formula	system	method	remark	ε∞ (mean)
tetragonal (P42/nmc) Hf0.5Zr0.5O2 with La on 6.25% of the cation sites and compensating vacancies on 1.56% of the O sites	stress-free, one quasi-random Hf15Zr15La2O63 cell	LDA	not checked against measurements	5.36
polar o-Hf0.5Zr0.5O2 with 3.12% of the cations replaced by Ti	stress-free, Zr16Hf15TiO64 SQS supercell, one configuration	r2SCAN+rVV10	not checked against measurements	4.97
tetragonal (P42/nmc) HfO2 with Yb on 12.5% of the cation sites and compensating vacancies on 3.12% of the O sites	stress-free, one quasi-random Hf28Yb4O62 cell	PBEsol	not checked against measurements; the tetragonal cell is distorted, and is tetragonal only on average; the cell is held, and may deform if free; nearer to cubic than to tetragonal	5.04
Al-doped polar orthorhombic HfO2 (Pca2₁) with Al on 12.5% of cation sites and charge-compensating vacancies on 3.12% of O sites	stress-free, Hf28Al4O62 SQS supercell, one configuration	PBEsol	not checked against measurements; a more distorted form of the stress-free polar phase is lower	4.88
Hf0.5Zr0.5O2 in the tetragonal P42/nmc structure with B replacing 12.5% of the cations, charge-balanced by vacancies on 3.12% of the O sites	stress-free, Hf14Zr14B4O62 SQS supercell, one configuration	r²SCAN	not checked against measurements; the tetragonal cell is distorted, and is tetragonal only on average; the cell is held, and may deform if free	4.66
polar o-HfO2 with 6.25% of the cations replaced by Ti	stress-free, Hf30Ti2O64 SQS supercell, one configuration	LDA	not checked against measurements	5.32
tetragonal P42/nmc HfO2	coherent with the (011) plane of the polar phase at 0% biaxial strain, in its own most stable orientation	r2SCAN+rVV10	not checked against measurements	4.75
Eu-doped polar orthorhombic HfO2 (Pca2₁) with Eu on 6.25% of cation sites and charge-compensating vacancies on 1.56% of O sites	stress-free, Hf30Eu2O63 SQS supercell, one configuration	r²SCAN	not checked against measurements	4.66
Hf0.5Zr0.5O2 with the monoclinic P21/c structure, Gd acceptors on 12.5% of the cation sublattice, O-site vacancies (3.12%) providing charge compensation	stress-free, Hf14Zr14Gd4O62 SQS supercell, one configuration	r²SCAN	not checked against measurements	4.58
tetragonal HfO2 in P42/nmc with non-compensating O vacancies at 1.56% of the O sites	in its most stable orientation for a coherent match to the (001) plane of the polar polymorph under 0% biaxial strain, Hf32O63 supercell	r2SCAN+rVV10	not checked against measurements	4.89
ZrO2 in the tetragonal P42/nmc structure with Al replacing 6.25% of the cations, charge-balanced by vacancies on 1.56% of the O sites	lattice-matched to the polar phase's (111) plane under +3% biaxial strain, own minimum-energy orientation, cation disorder from a single Zr30Al2O63 SQS	r2SCAN+rVV10	not checked against measurements; the tetragonal cell is distorted, and is tetragonal only on average	4.89
polar o-HfO2 with 25% of the cations replaced by Zr	stress-free, Hf24Zr8O64 SQS supercell, one configuration	r²SCAN	not checked against measurements	4.79
polar orthorhombic (Pca21) HfO2 with Sc on 18.8% of the cation sites and compensating vacancies on 4.69% of the O sites	stress-free, one quasi-random Hf26Sc6O61 cell	r²SCAN	not checked against measurements; the polar phase is strongly distorted; a more distorted form of the stress-free polar phase is lower	4.62
polar orthorhombic (Pca21) Hf0.5Zr0.5O2 with Yb on 12.5% of the cation sites and compensating vacancies on 3.12% of the O sites	stress-free, one quasi-random Hf14Zr14Yb4O62 cell	PBEsol	not checked against measurements	5.15
Pca2_1 Hf0.5Zr0.5O2:(La,Sc) with 3.12% La and 3.12% Sc on the cation sublattice and 1.56% charge-compensating V_O on the O sublattice	stress-free, Hf15Zr15LaScO63 SQS supercell, one configuration	HSE06	not checked against measurements	4.52